DFT results

Crystal & Space group & Case & experiment & Method & Remark & Result \\
\hline
orthorhombic PbO & - & Si on the Pb site, sublattice concentration 1/16 & - & BEEF-vdW & doubtful: it includes the strain energy of another functional's geometry & substitution energy -1.08 eV \\
delafossite AgInO2 & R-3m & - & band gap 1.9 eV (α, delafossite) & HSE06 & - & calculated largest gap near E$_{F}$ 1.619 eV; calculated HOMO-LUMO gap 1.619 eV \\
Ga$_{2}$PdCaGe & I4mm & - & - & r²SCAN+SOC & doubtful: it includes the strain energy of another functional's geometry & E$_{f}$ -0.64 eV/atom \\
Ga$_{2}$In$_{5}$As$_{7}$ & R3m & neutral In-site vacancy (site 2 of 5), cell size N$_{atoms}$ = 42 & - & TM & doubtful & total spin magnetic moment of the cell 0.001 μ_B; largest on-site spin moment 0.045 μ_B \\
beta′-MoO3 & P21/c & - & MoO3 (α): band gap 3.0 eV (approximate, reported values vary from 2.7 to 3.2 eV) & GW (G0W0 from r²SCAN) & - & calculated largest gap near E$_{F}$ 2.529 eV; calculated HOMO-LUMO gap 2.529 eV \\
Cd$_{3}$Mg$_{2}$Se$_{2}$Te$_{3}$ & Imm2 & - & - & HSE06 & - & calculated largest gap near E$_{F}$ 1.898 eV; calculated HOMO-LUMO gap 1.898 eV \\
Ti2CrIr & P4/mmm & - & - & r2SCAN & - & incompressibility 213 GPa \\
MnNa$_{2}$GeO$_{4}$ & Pc & neutral Ge-site vacancy, cell size N$_{atoms}$ = 32 & - & r²SCAN+rVV10 & - & total spin magnetic moment of the cell 16 μ_B; largest on-site spin moment 3.171 μ_B \\
HgAt2 & P42/nmc & Li substituting for Hg, 1 in 8 & - & rVV10 & - & calculated largest gap near E$_{F}$ 0.234 eV; calculated HOMO-LUMO gap 0.000 eV \\
IrY$_{8}$Si$_{15}$ & P$\bar{6}$m2 & - & - & PBEsol+SOC & - & DOS near E$_{F}$ (about ±0.4 eV) 0.410 states/eV per atom \\
RhRuHf$_{2}$ & Fm$\bar{3}$m & (110) facet, 9.1 Å thick layer & - & HSE06 & - & DOS near E$_{F}$ (about ±0.2 eV) 0.382 states/eV per atom \\
ZnCuAuHf & F$\bar{4}$3m & (110) facet, 8.9 Å thick layer & - & PET-OMat-S (machine-learned potential) & - & surface energy σ 1.39 J/m^2 \\